{"formula": "an extra Cs atom in organosilicate glass (SiCOH) with CH2 as a quarter of its bridges", "case": "charge +1, mean over cells' lowest sites", "xc": "r2SCAN", "remark": "this method missed its lab check; the glass is a bond-switching model", "distance from Cs to its nearest atom [Å]": 3.00}